## H2S on unpassivated, bare Ru(0001), coverage 0.99 per nm², intact
vdW-DF2 results
remark: at best metastable, as a reacted form is lower in r2SCAN+rVV10
shortest S(adsorbate)-Ru(surface) bond length: 2.48 Å

## C in Fd-3m, brittle cleavage parallel to the (110) crystallographic plane, with a stepped cut in a cell of 2.52 × 7.12 Å
PBEsol on rescaled r2SCAN geometries results
remark: not checked against measurements; may be of another magnetic state
Griffith work of fracture after relaxation (both fracture surfaces together, lowest-energy structure identified by r2SCAN): 10.04 J/m^2

## β-Si3N4 in P6_3/m, point defect Se(N), on the N site with 3 Si neighbours at a mean 1.73 Å, net spin 0 μB at charge +1 and 1 μB at charge 0, in a metastable form at charge +1
DFT (r2SCAN) results
remark: one charge is never the lowest (negative U); one vibration describes it poorly; such values missed their lab check
Huang-Rhys parameter for charge state +1, from the relaxed geometry of charge state 0: 58
effective phonon frequency ħΩ for charge state +1 in the +1/0 configuration coordinate diagram: 40 meV
effective phonon frequency ħΩ for charge state 0 in the +1/0 configuration coordinate diagram: 33 meV
spectral width of the emission at T = 0 K (h⁺ capture, initial q = 0): 0.55 eV

## alpha-GaN, point defect Ge(N), charge 0, spin 1/2, about C1 symmetry, nucleus: Ga with 4 N at 1.92 to 1.95 Å, 5.01 Å from the atom with the most spin
hybrid DFT (HSE06) results
remark: the isotropic part lacks core polarization
principal value of A(⁶⁹Ga) closest to zero: 15.5 MHz
intermediate-magnitude principal value of the ⁶⁹Ga hyperfine tensor: 16.5 MHz
principal value of A(⁶⁹Ga) with the greatest magnitude: 25.6 MHz

## SiO2 (amorphous, surface OH: 4.1 nm⁻²), band of the skeletal bend at Si bonded to C and three O (mixed with the antisymmetric Si-O stretch of O bonded to C and Si; one mode per cell) at the reacting site after the step O-H* + Si(nPr)(OMe)3 → O-Si(nPr)(OMe)2* + MeOH, 1.5 nm² cell
r2SCAN+rVV10 results
remark: one small patch, and a learned potential made the glass; the product may have lower forms
share of the assigned vibration in the band: 29 %

## wurtzite GaN with Mg on 12.5% of the cation sites and Hf on 12.5% of the cation sites, stress-free, one quasi-random Ga36Mg6Hf6N48 cell
DFT (r2SCAN) results
remark: not checked against measurements
longitudinal wave velocity along the c axis at constant electric displacement: 6.81 km s⁻¹

## amorphous InGaZnO4 of low density (4.75 g/cm³), Zn atom (with a share of the trapped electrons; neighbours O at 1.93, 1.94 and 2.03 Å; nearest metal In at 2.64 Å; 1.99 Å from the defect) at an O vacancy holding one H (charge -1; as H on metal; the missing O was bonded to 1 In, 1 Ga and 1 Zn; nearest metals In at 2.0 Å, Zn at 2.0 Å, Ga at 2.0 Å, Ga at 3.0 Å and Zn at 3.7 Å)
DFT (r2SCAN) results
remark: a learned potential made the glass; it may ionize in a larger cell; metals trap two of the electrons, and in HSE06 such forms are almost never as stable as charge +1
increase in s-electron count within the atomic sphere relative to the same atom without the defect: 0.05

## P-substituted 3C-SiC (F-43m, 0.926% of the C sublattice, dopant concentration 4.5×10²⁰ cm⁻³), periodic array of neutral dopants, at the undoped r2SCAN lattice, no spin-orbit coupling
DFT (r2SCAN) results
remark: the same calculation in HSE06 missed its lab check
calculated dopant-induced band-gap change ΔEg between host-derived band edges: -0.033 eV

## pristine tungsten (100) surface, one impact of a neutral 8 eV He atom, incident along the normal, on a line that passes 1.45 Å from W at the top and 1.70 Å from W at the top, slab at 0 K, depths below the host's highest atom, negative above it
r2SCAN molecular dynamics results
remark: one trajectory, not a mean
projectile nearest-neighbour distance after 24.2 fs: 1.48 Å
projectile nearest-neighbour distance after 27.6 fs: 1.64 Å
projectile nearest-neighbour distance after 36.5 fs: 1.70 Å
projectile nearest-neighbour distance after 43.8 fs: 2.32 Å
projectile nearest-neighbour distance after 47.3 fs: 2.82 Å
projectile nearest-neighbour distance after 54.3 fs: 3.97 Å

## gas-phase ion-pair formation e⁻ + TiCpCl2 → TiCpCl⁺ + Cl⁻ + e⁻
B2GP-PLYP-D3(BJ)//ωB97X-D3(BJ) results
remark: not checked against measurements
thermochemical onset at 0 K: 7.71 eV

## the aqueous cleavage of the Ge-Si bond of GeH(SiH3)(OH)-SiH3 (a cluster model of SiGe) by F⁻, 3 further explicit waters, etchant at 1 mol/L, direct path with no adduct
LC-ωPBE-D3(BJ)/SMD//B3LYP-D4 results
remark: this method missed its lab check; ωB97M-V's barriers for Ge and SiGe are far above those from measured etch rates
largest free energy barrier at 25 °C measured from the reactants or any preceding minimum: 155.9 kJ/mol
log₁₀(k_TST/s⁻¹) per bond (25 °C, [etchant] = 1 M): -14.5

## near-interface Si dangling bond (back bonds: 2 Si, 1 O) in a HfO2/SiO2/Si(001) stack, 0.5 Å into the Si from interface 4, the lower (001) face of Si against SiO2, total charge 0, reaction: Si-H + H2O → Si-OH + H2
DFT (r2SCAN) results
remark: one path at one site in one model; the products have a lower arrangement; not checked against measurements
reaction energy: 1.00 eV

## Zr on Mo's site beside a vacancy of Te in free-standing monolayer 2H-MoTe2
r2SCAN+rVV10 results
remark: such values missed their lab check
charge-state transition level (-1/-2) referenced to the VBM: 1.12 eV
charge-state transition level (-1/-2) under the CBM: 0.05 eV
defect level ε(-1/-2) with respect to the vacuum level: -3.96 eV

## CHF3 adsorbed on 4H-SiC(0001), with one H on each top Si atom, coverage 1.02 per nm², intact
rev-vdW-DF2//r2SCAN+rVV10 results
remark: not checked against measurements
binding energy to the surface (negative if bound): -0.12 eV

## the reaction SiClF3* → SiF3* + Cl* on Si-terminated IrSi(011) (axes b < a < c)
harmonic transition-state theory on r2SCAN+rVV10//rev-vdW-DF2 results
remark: the same calculation in rev-vdW-DF2 missed its lab check on barriers
lg(k_fwd/s⁻¹) at 200 °C: 6.4
lg(k_fwd/s⁻¹) at 300 °C: 7.3
lg(k_fwd/s⁻¹) at 400 °C: 8.0
log10(k_rev/s⁻¹) at 300 °C, per site at unit coverages: -7.3
log10 of the reaction probability per incident gas molecule at 300 °C: -5.2

## gas-phase dissociative ionization e⁻ + Mo(EtCp) → Mo + EtCp⁺ + 2 e⁻
r2SCAN-D4//ωB97X-D3(BJ) results
remark: not checked against measurements; a ground state's spin is unsure
thermochemical onset at 0 K: 9.75 eV

## hydroxylated α-Al2O3(0001) surface with 15.3 bridging OH groups per nm², adsorbed product of the step O-H* + SiH(NMe2)3 → O-SiH(NMe2)2* + HNMe2, coverage 0.73 per nm²
r2SCAN on r2SCAN+rVV10 geometries results
remark: the product may have lower forms
vacuum level (VL) shift due to the adsorbate, referenced to the adsorbate-free surface: 0.00 eV

## Pca2_1 HfO2:(Y,Gd) with 6.25% Y and 6.25% Gd on the cation sublattice and 3.12% charge-compensating V_O on the O sublattice, stress-free, one quasi-random Hf28Y2Gd2O62 cell
hybrid DFT (HSE06) results
remark: not checked against measurements; 4f levels left out
calculated bandgap energy (counting any defect levels): 5.37 eV

## GaF3(01-12) (6-fold coordinated site), reaction Ga(hfac)* + 2 F* → Ga vacancy + GaF2(hfac)(g) at a top Ga atom (originally bonded to 6 F), 2.01 nm² cell
ωB97M-V//r2SCAN+rVV10 results
remark: not checked against measurements
E_des(etch product): 4.59 eV

## gas-phase dissociative ionization e⁻ + InH2(NHMe) → InH(NHMe)⁺ + H + 2 e⁻
ωB97M-V//ωB97X-D3(BJ) results
remark: not checked against measurements
thermochemical onset at 0 K: 9.61 eV

## gas-phase dissociation Rh(OAc)3⁺ → Rh(OAc)2 + OAc⁺ (rearranged)
ωB97M-V//ωB97X-D3(BJ) results
remark: not checked against measurements; far from the other functionals
dissociation energy (T = 0 K): 1.66 eV

## gaseous Sb(NMe2)
PBE0-D3(BJ) results
remark: a ground state's spin is unsure
d_Sb-N (central atom-ligand bond): 2.015 Å
intrinsic atomic orbital (IAO) charge of the central Sb atom: 0.26 e
QTAIM charge on the central Sb: 0.47 e

## gas-phase dissociative electron attachment e⁻ + BHMe2 → BHMe⁻ + CH3
r2SCAN-D4//ωB97X-D3(BJ) results
remark: not checked against measurements
thermochemical onset at 0 K: 4.32 eV

## [Zn(C5H7O2)(H2O)4]+ (solvent: water), octahedral, singlet, ligand bound by 2 carbonyl O; ligand, in any protonation state: acetylacetonate
ωB97M-V/SMD//B3LYP-D4 with no outer waters results
IAO net charge q(Zn): 1.56 e
intrinsic atomic orbital charge on the acetylacetonate ligand: -0.81 e
average intrinsic atomic orbital (IAO) charge per coordinated water molecule: 0.06 e
highest IAO charge on any H atom: 0.433 e